First-principles data

- cubic GaSb [F-43m], (100) equi-biaxial tensile straining with free Poisson relaxation perpendicular to the plane: DFT (PBEsol) mean in-plane true stress σ_∥ (biaxial ε = 12%) 5.72 GPa, mean in-plane true stress σ_∥ (biaxial ε = 14%) 5.67 GPa, mean in-plane true stress σ_∥ (biaxial ε = 16%) 5.13 GPa